{"formula": "(0001) surface of fluorinated α-Al2O3, 10.2 F atoms/nm²", "case": "ligand transfer F* + SiHCl(CH3)2 → Cl* + SiHF(CH3)2, which hands Cl to a top Al atom (originally bonded to 2 O and 2 F), 1.37 nm² cell", "xc": "HSE06-D3(BJ)//r2SCAN+rVV10", "remark": "not checked against measurements; the starting site has a lower form", "energy of the deepest well located, relative to the separated reactants [eV]": -1.29, "reaction energy from the strongest-bound state located to the separated products [eV]": 1.07}
{"formula": "ScF3(100) slab at its fivefold-coordinated site", "case": "ligand transfer F* + HI → I* + HF, which hands I to a top Sc atom (originally bonded to 5 F), 1.62 nm² cell", "xc": "ωB97M-V//r2SCAN+rVV10", "remark": "not checked against measurements", "energy of the deepest well located, relative to the separated reactants [eV]": -1.39, "reaction energy from the strongest-bound state located to the separated products [eV]": 1.35}
{"formula": "α-AlF3(01-12), 5c site", "case": "ligand transfer F* + HCl → Cl* + HF, which hands Cl to a top Al atom (originally bonded to 5 F), 1.92 nm² cell", "xc": "rev-vdW-DF2//r2SCAN+rVV10", "remark": "not checked against measurements", "energy of the deepest well located, relative to the separated reactants [eV]": -1.08}
{"formula": "(110) ZnF2", "case": "ligand transfer F* + SOCl2 → Cl* + SOFCl, which hands Cl to a top Zn atom (originally bonded to 5 F), 1.65 nm² cell", "xc": "HSE06-D3(BJ)//r2SCAN+rVV10", "remark": "not checked against measurements", "energy of the deepest well located, relative to the separated reactants [eV]": -1.30, "reaction energy from the strongest-bound state located to the separated products [eV]": 0.91}
{"formula": "fluorinated β-phase Ga2O3(010) with 11.6 F per square nanometre", "case": "ligand transfer F* + AlCl3 → Cl* + AlFCl2, which hands Cl to a top Ga atom (originally bonded to 3 F and 2 O), 1.37 nm² cell", "xc": "RPBE//r2SCAN+rVV10", "remark": "not checked against measurements; the surface is metastable, as it has a lower form", "energy of the deepest well located, relative to the separated reactants [eV]": -1.54, "reaction energy from the strongest-bound state located to the separated products [eV]": 1.11}
{"formula": "fluorinated monoclinic HfO2(-111) surface at a F coverage of 18.3 nm⁻²", "case": "ligand transfer F* + Sn(acac)2 → acac* + SnF(acac), which hands acac to a top Hf atom (originally bonded to 5 F and 3 O), 1.31 nm² cell", "xc": "RPBE//r2SCAN+rVV10", "remark": "not checked against measurements; the starting site has a lower form; the surface is metastable, as it has a lower form", "energy of the deepest well located, relative to the separated reactants [eV]": 0.39, "reaction energy from the strongest-bound state located to the separated products [eV]": -0.17}
{"formula": "β-ZrF4(100)", "case": "ligand transfer F* + Al(CH3)3 → CH3* + AlF(CH3)2, which hands CH3 to a top Zr atom (originally bonded to 6 F; already with 1 CH3 in place of as many F), 1.54 nm² cell", "xc": "rev-vdW-DF2//r2SCAN+rVV10", "remark": "not checked against measurements", "energy of the deepest well located, relative to the separated reactants [eV]": -1.09}
{"formula": "surface-fluorinated wurtzite ZnO(10-10), θ(F) = 11.9 nm⁻²", "case": "ligand transfer F* + Zn(C2H5)2 → C2H5* + ZnF(C2H5), which hands C2H5 to a top Zn atom (originally bonded to 4 F and 1 O), 1.34 nm² cell", "xc": "r2SCAN+rVV10", "remark": "not checked against measurements; the surface is metastable, as it has a lower form", "energy of the deepest well located, relative to the separated reactants [eV]": -1.55}